Computed values

Crystal & Symmetry & Case & Theory & Remark & Result \\
\hline
surface decomposition of SiI$_{2}$CH$_{2}$CHCH$_{2}$* to SiICH$_{2}$CHCH$_{2}$* + I* on the Si termination of CoSi$_{2}$(111) & - & - & harmonic transition-state theory on rev-vdW-DF2 & this method missed its lab check on barriers & log₁₀ of the forward rate constant k$_{f}$ (s⁻¹) at 200 °C 10.6; log₁₀ of the forward rate constant k$_{f}$ (s⁻¹) at 300 °C 10.9; log₁₀ of the forward rate constant k$_{f}$ (s⁻¹) at 400 °C 11.2; log10 k$_{b}$ (s⁻¹ per site, unit coverages) at 300 °C 8.4 \\
gaseous Al(GeH3)Cl2 & - & - & PBE0-D3(BJ) & - & μ 1.46 D; ε$_{HOMO}$ -8.28 eV; calculated HOMO-LUMO energy gap 6.49 eV; ZPE correction to the electronic energy 69.4 kJ/mol; entropy at 298 K and standard pressure 382 J/(mol K); harmonic ν̃ of the most intense IR band 780 cm-1 \\
AlCl3F* dissociation to AlCl2F* + Cl* on the RhAl(110) surface exposing both Al and Rh & - & - & r2SCAN+rVV10//rev-vdW-DF2 & this method puts whole depositions too far uphill & reaction energy for separately adsorbed reactants and products -0.29 eV \\
HfO$_{2}$:Sr (3.12 cat%) in the monoclinic P21/c phase with compensating V_O on 1.56% of sites & - & Hf$_{31}$SrO$_{63}$ SQS supercell, one configuration, matched to the polar phase's (001) plane at -3% biaxial strain, own lowest-energy orientation & r2SCAN+rVV10 & - & mean Bader net atomic charge on strontium 1.58 e; mean Bader net atomic charge on hafnium 2.70 e; mean Bader net atomic charge on oxygen -1.36 e \\
tetragonal (P42/nmc) Hf0.25Zr0.75O2 with Sc on 6.25% of the cation sites and compensating vacancies on 1.56% of the O sites & - & stress-free, one quasi-random Zr23Hf7Sc2O63 cell & r2SCAN & not checked against measurements & average ion-clamped dielectric constant ε$_{∞}$ 4.96 \\
the gas-phase dissociation Mo(C4H6)(CO)2 → Mo(C4H6)(CO) + CO & - & ligand: butadiene & r2SCAN-D4//ωB97X-D3(BJ) & not checked against measurements & BDE(0 K) 2.16 eV \\
amorphous Al2O3 with 7.2 OH per nm² & - & inhibitor layer of hexamethyldisilazane (bound by SiMe3(NHSiMe3) + H* → SiC3H9* + SiC3H11N), 1.11 nm² cell & ωB97M-V//r2SCAN+rVV10 & r2SCAN+rVV10 missed its lab check on layers' densities and losses; one patch of a glass that a learned potential made; the slab has a lower form; this layer may not form & saturation coverage, until sites run out or further molecules gain over 0.5 eV less than the first 2.7 molecules per nm² \\
amorphous InGaZnO4 of low density (5.24 g/cm³) & - & In atom (neighbours O at 2.08, 2.12, 2.12, 2.16 and 2.28 Å; nearest metal In at 3.15 Å; 4.24 Å from the defect) at an O vacancy (charge +1; the missing O was bonded to 2 Ga and 1 Zn; nearest metals Ga at 1.8 Å, Ga at 1.8 Å, Zn at 2.2 Å, Ga at 3.2 Å and In at 3.4 Å) & r2SCAN & not checked against measurements; a learned potential made the glass; this method's Ga and In couplings were 30 to 70% too small in two measured radicals; the isotropic part lacks core polarization; this form is never the stable one in HSE06 & a$_{iso}$(¹¹⁵In) 97.0 MHz; ¹¹⁵In hyperfine coupling tensor principal component (smallest in magnitude) 93.0 MHz; A$_{mid}$(¹¹⁵In) (hyperfine principal value of intermediate magnitude) 94.0 MHz; principal ¹¹⁵In hyperfine coupling constant of greatest magnitude 105 MHz \\
GeSi3 & P-4m2 & Ir on Si's site, an ordered alloy, on the 1c site with 4 Si neighbours at a mean 2.36 Å & HSE06 & this method missed its lab check & highest stable charge q 1 e; lowest stable charge state -1 e \\
Co ad-cluster of 2 atoms on Si(111) with full H termination, one H to each top Si atom & - & lowest-energy configuration found, surface reaction allowed & PBEsol & the same calculation in r2SCAN+rVV10 missed its lab check; it reacts with the surface, and a lower structure may well be missing & formation energy per atom relative to the bulk metal 1.19 eV; cohesive energy per atom of the adsorbed cluster, including its bonding to the surface, vs. free atoms (positive = bound) 4.63 eV \\
gas-phase dissociative attachment (e + ScI$_{2}$(OH) → OH⁻ + ScI$_{2}$) & - & - & CCSD(T)//ωB97X-D3(BJ) & not checked against measurements & thermochemical onset at 0 K 3.99 eV \\
Lu1 P1 Pt1 & P$\bar{6}$m2, No. 187 & - & RPBE + Boltzmann transport with electron-phonon scattering & the same calculation in r2SCAN missed its lab check on Hall coefficients for a constant mean free path; the lattice has imaginary phonons at 295 K in one or more functionals & ordinary Hall coefficient for B ∥ a and ω$_{cτ}$ ≪ 1 at 295 K (R$_{H}$ < 0 for electrons) -0.704 ×10⁻¹⁰ m³/C; low-field ordinary R$_{H}$ (295 K, H ∥ c) 12.8 ×10⁻¹⁰ m³/C; ordinary R$_{H}$ at 295 K (low-field limit, directional average, negative if electron-like) 3.81 ×10⁻¹⁰ m³/C; phonon-limited Hall mobility at 295 K from direction-averaged transport coefficients 11 cm² V⁻¹ s⁻¹ \\
gas-phase dissociative ionization e⁻ + nOctSH → CH3CH2CH2CH2CH2CH2CH2CHSH⁺ + H + 2 e⁻ & - & parent molecule: 1-octanethiol & ωB97M-V//ωB97X-D3(BJ) & not checked against measurements & thermochemical onset at 0 K 10.54 eV \\
the reaction SiOC(CF3)(CHC(CF3)(O))* → hfac* + Si* on Ir(211) & - & hfac: hexafluoroacetylacetonate & harmonic transition-state theory on optB88-vdW//rev-vdW-DF2 & the same calculation in rev-vdW-DF2 missed its lab check on barriers & log₁₀ of the forward rate constant k$_{f}$ (s⁻¹) at 200 °C 1.3; log₁₀ of the forward rate constant k$_{f}$ (s⁻¹) at 300 °C 3.5; log₁₀ of the forward rate constant k$_{f}$ (s⁻¹) at 400 °C 5.0; log10 k$_{b}$ (s⁻¹ per site, unit coverages) at 300 °C 5.4 \\
bare Ru(0001) against amorphous Si$_{3}$N$_{4}$ having 4.3 NH$_{2}$ and 4.3 NH sites per nm² & - & initial uptake of bis(ethylcyclopentadienyl)ruthenium after the inhibitor hexafluoroacetylacetone (enol) (100 Pa; a layer with a one-molecule gap in each cell wherever it stays), precursor pressure of 10 Pa & transition-state theory on r2SCAN+rVV10 (no better than guessing on published processes) & this method missed its lab check on sticking probabilities; first steps on ideal surfaces, not a film's selectivity; one patch of a glass that a learned potential made; the slab has a lower form; this approach missed its lab check on selectivity; uptake on Ru(0001) may be too high & log10 of the ratio of the uptake rate on Ru(0001) to that on Si$_{3}$N$_{4}$ at 150 °C 22.4; log10 of the ratio of the uptake rate on Ru(0001) to that on Si$_{3}$N$_{4}$ at 250 °C 18.9; log10 of the ratio of the uptake rate on Ru(0001) to that on Si$_{3}$N$_{4}$ at 350 °C 16.6 \\
isolated neutral B–Zn atom pair & - & lowest electronic state found, relative to the separated-atom limit & scalar-relativistic r2SCAN & not checked against measurements & V(r = 0.8 Å) 61.38 eV; V(r = 0.9 Å) 38.67 eV; V(r = 1 Å) 24.97 eV; V(r = 1.1 Å) 16.16 eV; V(r = 1.2 Å) 10.30 eV; V(r = 1.3 Å) 6.373 eV \\
amorphous In-Zn oxide (In:Zn = 1:5) & - & O atom (bonded to 1 In and 3 Zn; 3.43 Å from the defect) at interstitial H (charge -1; as a hydroxyl; nearest metals Zn at 2.4 Å, Zn at 2.5 Å, Zn at 2.5 Å, Zn at 2.6 Å and Zn at 2.7 Å) & r2SCAN & such values missed their lab check; a learned potential made the glass; metals trap two of the electrons, and in HSE06 such forms are almost never as stable as charge +1; includes a lasting rearrangement of the glass; the sign means little, as η is near 1 & ¹⁷O C_Q -3.12 MHz; quadrupolar asymmetry parameter η$_{Q}$ 1 \\
one Cd atom on free-standing graphene with a divacancy whose 4 rim atoms each carry one H & - & where it lands & r2SCAN+rVV10 & this method missed its lab check & atom-to-midplane distance of the sheet 3.31 Å \\
isolated neutral F–Tl atom pair & - & lowest electronic state found, interaction energy divided by the bare nuclear Coulomb repulsion & scalar-relativistic r2SCAN & not checked against measurements & ratio of the interatomic potential to the unscreened nuclear Coulomb repulsion at 0.6 Å 0.0359; ratio of the interatomic potential to the unscreened nuclear Coulomb repulsion at 0.7 Å 0.0244; ratio of the interatomic potential to the unscreened nuclear Coulomb repulsion at 0.8 Å 0.0169 \\
hydroxylated α-cristobalite SiO$_{2}$(101) (single silanols, 4.9 OH/nm²) & - & - & r2SCAN on r2SCAN+rVV10 geometries & - & electronic relative permittivity at the centre of a thin slab, normal to its plane 2.2 \\
Zn-Ti codoped zincblende AlN with 16.7% and 16.7% of the cations replaced, respectively & - & σ = 0, single SQS configuration, Al$_{32}$Zn$_{8}$Ti$_{8}$N$_{48}$ & PBEsol & not checked against measurements & energy difference from the wurtzite phase, E − E$_{wurtzite}$ 17.9 meV per formula unit \\
amorphous phase of In-Ga-Zn-O with 4:1:1 cation stoichiometry & - & O atom (bonded to 3 In and 1 Zn; 2.51 Å from the defect) at an O vacancy holding two H (charge +2; as one H on metal and a hydroxyl; the missing O was bonded to 3 In and 1 Zn; nearest metals Zn at 1.9 Å, In at 2.1 Å, In at 2.2 Å, In at 2.4 Å and In at 3.6 Å) & LAK on r2SCAN geometries & such values missed their lab check; a learned potential made the glass & ¹⁷O C_Q 3.26 MHz \\
Pd1 Si1 Ti1 & Pnma, No. 62 & crystal structure from r2SCAN, cell edges b, a, c in order of increasing length & r2SCAN + Boltzmann transport with a constant mean free path & not checked against measurements & transverse Lorentz-force magnetoresistance Δρ/ρ (mean over three axes, B × MFP = 100 T nm) 4.4 %; transverse Lorentz-force magnetoresistance Δρ/ρ (mean over three axes, B × MFP = 1000 T nm) 170 %; longitudinal Lorentz-force magnetoresistance Δρ/ρ$_{0}$ (three-axis mean, B × mean free path = 100 T nm) 0.81 %; longitudinal Lorentz-force magnetoresistance Δρ/ρ$_{0}$ (three-axis mean, B × mean free path = 1000 T nm) 16 % \\
nickel monosilicide & Pnma, No. 62 & P$_{i}$ migration, P on the Ni site with that atom kicked out in the ground state, along the fastest diffusion direction, [010], at 1 bar P2, assuming a dilute solution and no compound formation & r2SCAN+rVV10 + harmonic transition-state theory on rescaled r2SCAN geometries and vibrations & not checked against measurements; one saddle of the network is mostly a move of host atoms, with an assumed prefactor; reaching this path from the most stable site may cost more & base-10 logarithm of the permeability in atoms per meter per second at 100 °C -27.5; base-10 logarithm of the permeability in atoms per meter per second at 400 °C -7.7; base-10 logarithm of the permeability in atoms per meter per second at 800 °C 1.7 \\